Simulation summary

Task: estimate the optB86b-vdW result for a bilayer of GaSe-type GaInSe2 (Se-In-Ga-Se from the bottom) on GaSe-type GaInSe2 (Se-Ga-In-Se from the bottom) sliding from AbbA BccB to AbbA CaaC stacking (site letters run upward through the stack, cations lowercase and anions uppercase) (remark: not checked against measurements).
Answer: lattice parameter fixed to that of the isolated monolayer 3.893 angstrom, change in the electrostatic potential rise from the vacuum below to the vacuum above 24.0 mV, reversible 2D polarisation P⊥ (half the absolute change in perpendicular dipole moment per unit area) 0.106 pC/m, single-layer 2D elastic constant C11 60.9 N/m and single-layer 2D elastic constant C12 15.4 N/m

Q: What does r2SCAN meta-GGA give for interstitial Fe in amorphous Al2O3 (net charge +2, mean of per-cell minimum-energy sites) (remark: a learned potential made the glass)?
A: The Fe Bader charge is 1.39 e and the spin moment of the whole cell (N↑ − N↓) is 4 μ_B.

Task: estimate the DD-PBE0 on HSE06 geometries result for the Y_Zr–Ga_Hf center in ordered Hf0.5Zr0.5O2 (space group Pc) (polar orthorhombic phase, Hf and Zr in alternate (001) planes, charge -1, spin 1/2, about C1 symmetry, nucleus: Ga with 6 O at 1.98 to 2.06 Å, part of the defect, 2.0 Å from the atom with the most spin) (remark: this charge is never the stable one; the isotropic part lacks core polarization).
Answer: isotropic hyperfine parameter a(⁶⁹Ga) -80.1 MHz and anisotropic part (A∥ − a_iso)/2 of the ⁶⁹Ga hyperfine interaction 0.81 MHz

Q: What does HSE06 hybrid DFT give for the N_i–Ga_Al center in w-AlN (charge +2, spin 1/2, about C1 symmetry, nucleus: N with 1 N at 1.18 Å and 2 Al at 1.95 to 2.00 Å, part of the defect, 1.18 Å from the atom with the most spin)?
A: The integrated p spin density inside the atomic PAW sphere is 0.163 electrons.